Simulation summary

| Compound | Symmetry | Functional | Average volume per atom [Å3/atom] |
|---|---|---|---|
| GaAlNAs | Pmm2 | DFT-PBE | 16.5 |